With HSE12s, we obtain for TaVO5 [P-1, triclinic] a calculated VBM–CBM gap of 3.32 eV. With AM05, we obtain for ordered In0.5Al0.5P0.5Sb0.5 [Pmm2, orthorhombic] (at 1 GPa) a calculated smallest direct gap of 0.394 eV. With r²SCAN, we obtain for TaTi2Mo3Al2 [C2, monoclinic] a volume per atom of 15.9 Å³ per atom. With TPSSh, we obtain for Pb3SnSTe3 [R3m, rhombohedral] (uniaxial [0001] strain of +2%) a calculated smallest direct gap of 0.988 eV. With HLE17, we obtain for BaGeAs2O8 [C2/m, monoclinic] a calculated smallest direct gap of 3.675 eV. With GGA-PBEsol, we obtain for ZrAuAg2 [I-4m2, tetragonal] a volume per atom of 17.8 Å³ per atom. Calculations on NiCu5Sn2 [Amm2, orthorhombic] with HSE06 yield a density of states within about 0.2 eV of the Fermi energy of 0.270 states/eV per atom. With GGA-PBEsol, we obtain for Pb4Si3C [P3m1, trigonal] a formation energy of 0.79 eV/atom.